HSE06 run on SiC7 (space group P-43m), +1.6% biaxial strain in the (001) plane finished: calculated band gap = 3.3 eV
PBEsol run on GaAl6N7 (space group R3m) finished: calculated band gap = 2.8 eV
rSCAN run on SnBaO3 (space group Imma, #74) finished: calculated band gap = 1.6 eV [experiment: SnBaO3 (perovskite, Pm-3m): band gap 3.1 eV]
PBEsol run on ordered Sc0.5Ga0.5N (space group R-3m, #166), +3% uniaxial strain along [11-20], other dimensions held finished: calculated band gap = 1.3 eV